First-principles data

Formula & Space group & Case & Method & Result \\
\hline
KMgBi & Pnma & (013) surface & r2SCAN meta-GGA & specific surface energy 0.4 J/m² \\
Ba2CdAs2 & Cmc21 & neutral Cd vacancy & r2SCAN meta-GGA & total magnetic moment change ΔM upon vacancy formation 0.00 Bohr magnetons \\
BaLaCuTe$_3$ (barium lanthanum copper telluride) & Pnma, orthorhombic & - & HSE06 hybrid DFT & theoretical energy band gap 1.2 eV \\
Ca$_2$CdO$_3$ (calcium cadmium oxide) & Immm, orthorhombic & - & r2SCAN+rVV10 & crystal density 4.99 g/cc; decomposition energy (negative if stable) -1 meV per atom; cohesive energy of the solid 5.02 eV atom⁻¹ \\
Na$_2$As$_7$Te$_{12}$ & C2/m, monoclinic & (001) slab & r2SCAN meta-GGA & electron work function 5.2 eV \\
Zn$_3$Ga$_6$SnGe$_2$As$_3$P$_9$ & Cm, monoclinic & - & DFT (PBEsol) & volume per atom 21 Å3/atom \\
Ga$_2$AlRhO$_6$ (gallium aluminum rhodium oxide) & P2$_1$/m, monoclinic & - & HSE06 hybrid DFT & theoretical direct band gap 3.57 eV; bandgap calculated with spin–orbit coupling (SOC) 3.49 eV; crystal density 5.83 g/cc; decomposition energy (negative if stable) 24 meV per atom \\
Sc$_3$O$_4$F & Pnma, orthorhombic & hydrogen at an interstitial site ($\mathrm{H_{i}}$) & r2SCAN, against HSE06's band edges & donor ionisation energy (E$_C$ − E$_D$) 2.44 eV; min(E$_T$ − E$_V$, E$_C$ − E$_T$) for the deepest defect level 2.44 eV; acceptor level above the VBM 4.06 eV; formation energy of H_i⁺ at the VBM relative to H$_2$ gas -2.56 eV \\